Calculated properties

Hf3Ge (P42/n) by DFT-r2SCAN → bulk modulus 130 GPa